Simulation summary

compound & symmetry & system & theory & result & experiment \\
\hline
K$_{2}$PtTe$_{2}$ & #12 & Te-site P, 1/14 substitution & HSE06 & theoretical largest gap near E$_{F}$ 1.109 eV; theoretical E$_{LUMO}$ − E$_{HOMO}$ 1.109 eV; net spin magnetization integrated over the cell 1 μB; highest spin moment of any atom 0.251 μB & - \\
Cd$_{5}$ZnS$_{4}$Se$_{2}$ & #25 & Cd-site In (next to 2 S and 2 Se), 1/20 substitution & HSE06 & theoretical largest gap near E$_{F}$ 1.690 eV; theoretical E$_{LUMO}$ − E$_{HOMO}$ 0.000 eV & - \\
GaAl3Sb4 & Amm2 & Te substituting for Sb (next to 4 Al), 1 in 16 & GAM & theoretical largest gap near E$_{F}$ 0.670 eV; theoretical E$_{LUMO}$ − E$_{HOMO}$ 0.000 eV & - \\
4H-ZnS & - & Zn-site Pt (site 1 of 2), 1/16 substitution & HSE06 & theoretical largest gap near E$_{F}$ 1.106 eV; theoretical E$_{LUMO}$ − E$_{HOMO}$ 0.000 eV; highest spin moment of any atom 0.973 μB & undoped ZnS (4H, P63mc): band gap 3.85 eV \\
CuIrGeS$_{4}$ & #74 & Ge-site Si, 1/4 substitution & PBEsol & theoretical largest gap near E$_{F}$ 0.660 eV; theoretical E$_{LUMO}$ − E$_{HOMO}$ 0.660 eV & - \\
RaB$_{2}$SnO$_{6}$ & #148 & - & M06-SX & theoretical largest gap near E$_{F}$ 6.095 eV; theoretical E$_{LUMO}$ − E$_{HOMO}$ 6.095 eV & - \\
MgCd4HgS6 & Cm & neutral S vacancy (site 4 of 6), 36-atom cell & PBEsol0 & theoretical largest gap near E$_{F}$ 3.041 eV; theoretical E$_{LUMO}$ − E$_{HOMO}$ 3.041 eV & - \\
Al$_{5}$As$_{2}$Sb$_{3}$ & #8 & Sb-site P (site 2 of 2), 1/9 substitution & LDA & theoretical largest gap near E$_{F}$ 0.883 eV; theoretical E$_{LUMO}$ − E$_{HOMO}$ 0.883 eV & - \\
monoclinic LaTaO$_{4}$ & - & La-site Ba, 1/4 substitution & PBEsol & theoretical largest gap near E$_{F}$ 3.384 eV; theoretical E$_{LUMO}$ − E$_{HOMO}$ 0.000 eV & - \\
AsSe2 & C2/m & - & DD-RSH-CAM & theoretical largest gap near E$_{F}$ 0.858 eV; theoretical E$_{LUMO}$ − E$_{HOMO}$ 0.858 eV & - \\
InGa7P8 & Amm2 & N substituting for P (site 3 of 4), 1 in 16 & CAM-B3LYP & theoretical largest gap near E$_{F}$ 3.851 eV; theoretical E$_{LUMO}$ − E$_{HOMO}$ 3.851 eV & - \\
SiO2 & Ibam & - & HSEsol & theoretical largest gap near E$_{F}$ 7.535 eV; theoretical E$_{LUMO}$ − E$_{HOMO}$ 7.535 eV & SiO2 (phase not stated): band gap 8.6 eV \\